HSE predicts that tetragonal In₆PAs₃Sb₂ (No. 115) has a calculated electronic band gap of 0.23 eV.
HSE gives rhombohedral Cd₂Fe₃Si (No. 166) (biaxial ε_∥ = +1.6%, (0001) plane) a calculated electronic band gap of 0.00 eV.